Computed values

Compound & Functional & Remark & Result \\
\hline
melt-quenched amorphous (SiO2)0.667(K2O)0.2(B2O3)0.067(P2O5)0.067 & DFT (r2SCAN) & a learned potential made the glass & ε(0) 5.55 \\
melt-quenched amorphous (La2O3)0.46(TiO2)0.54 & r2SCAN with HSE06's shift & a learned potential made the glass & computed optical gap E_opt from Tauc extrapolation 4.73 eV; RI at 633 nm 2.107 \\
melt-quenched amorphous B52N48 (at.%, density 2.474 g/cm³) & DFT (r2SCAN) & a learned potential made the glass & ε(0) 7.02 \\
melt-quenched amorphous Ga20Ge10Sb32Te38 (at.%) & r2SCAN with HSE06's shift & a learned potential made the glass; this method failed a lab check: Tauc gap, between like materials & computed optical gap E_opt from Tauc extrapolation 0.508 eV \\
melt-quenched amorphous (Ta2O5)0.45(Al2O3)0.35(La2O3)0.2 & a learned potential & - & mass per unit volume 6.176 g/cm3; number density (ρN) 73.22 atoms/nm³; mean cationic coordination number 5.704 \\
melt-quenched amorphous (Ta2O5)0.333(TiO2)0.4(TeO2)0.267 & r2SCAN+rVV10 & a learned potential made the glass & density (d) 6.162 g/cm3; Young's modulus E 81.2 GPa; mean cationic coordination number ⟨CN⟩ 5.22; average bond distance 1.942 angstrom; energy of formation -2.73 eV/atom \\
melt-quenched amorphous (SiO2)0.63(Al2O3)0.205(Y2O3)0.164 & r2SCAN+rVV10 & a learned potential made the glass & density (d) 3.227 g/cm3; Young's modulus E 80.5 GPa; mean cationic coordination number ⟨CN⟩ 4.64; average bond distance 1.899 angstrom; energy of formation -3.24 eV/atom \\
melt-quenched amorphous (Ta2O5)0.86(Bi2O3)0.14 & r2SCAN+rVV10 & a learned potential made the glass & density (d) 7.813 g/cm3; Young's modulus E 86.8 GPa; mean cationic coordination number ⟨CN⟩ 5.71; average bond distance 2.015 angstrom; energy of formation -2.87 eV/atom \\
melt-quenched amorphous Ge6Sb17Te77 (at.%) & r2SCAN+rVV10 & a learned potential made the glass & density (d) 5.747 g/cm3; Young's modulus E 20.3 GPa; average CN 2.58; average bond distance 2.853 angstrom; energy of formation 0.0559 eV/atom \\
melt-quenched amorphous Ge27Te51Se22 (at.%) & r2SCAN with HSE06's shift & a learned potential made the glass & RI at 1550 nm 3.676 \\
amorphous Si50K25Na15P10 oxide & r2SCAN with HSE06's shift & a learned potential made the glass & computed optical gap E_opt from Tauc extrapolation 6.00 eV; RI at 633 nm 1.480 \\
melt-quenched amorphous As11Sb42Se47 (at.%) & r2SCAN with HSE06's shift & a learned potential made the glass; this method failed a lab check: Tauc gap, between like materials & computed optical gap E_opt from Tauc extrapolation 1.01 eV \\
melt-quenched amorphous (SiO2)0.953(Al2O3)0.047 & r2SCAN with HSE06's shift & a learned potential made the glass & computed optical gap E_opt from Tauc extrapolation 7.50 eV; RI at 633 nm 1.478 \\
melt-quenched amorphous ZnO–In2O3 (83.7 mol% ZnO, 16.3 mol% In2O3) & DFT (r2SCAN) & a learned potential made the glass & ε(0) 14.0 \\
melt-quenched amorphous Si0.79Al0.13Y0.08O0.758N0.758 & r2SCAN with HSE06's shift & a learned potential made the glass & computed optical gap E_opt from Tauc extrapolation 4.99 eV; RI at 633 nm 1.821 \\
melt-quenched amorphous (ZrO2)0.62(TiO2)0.38 & DFT (r2SCAN) & a learned potential made the glass & ε(0) 25.1 \\